Calculated properties

compound & case & theory & remark & initial-state Zn 1s binding-energy shift (relative to its element's mean in the defect-free film) [eV] & initial-state Zn 1s binding-energy shift (relative to the same atom without the defect) [eV] \\
\hline
amorphous In-Ga-Zn oxide (In:Ga:Zn = 1:1:2) & Zn atom (bonded to 4 O; 4.00 Å from the defect) at interstitial H (charge +1; as a hydroxyl; nearest metals Zn at 2.2 Å, Zn at 2.5 Å, Zn at 2.5 Å, In at 2.7 Å and Zn at 3.1 Å) & DFT (r2SCAN) & not checked against measurements; a learned potential made the glass; without the cell's charged background, about 0.2 eV higher per unit of positive charge; with the core hole its sign may differ & -0.16 & 0.00 \\